| Crystal | Space group | Theory | Result |
|---|---|---|---|
| Zr3SnC | Cmcm | r2SCAN | ⟨V_Bader⟩(Zr) 16.3 Å^3; ⟨V_Bader⟩(Sn) 31.0 Å^3; ⟨V_Bader⟩(C) 15.3 Å^3 |
| La2IrSn4 | Amm2 | r2SCAN | ⟨V_Bader⟩(La) 24.1 Å^3; ⟨V_Bader⟩(Ir) 26.0 Å^3; ⟨V_Bader⟩(Sn) 29.0 Å^3 |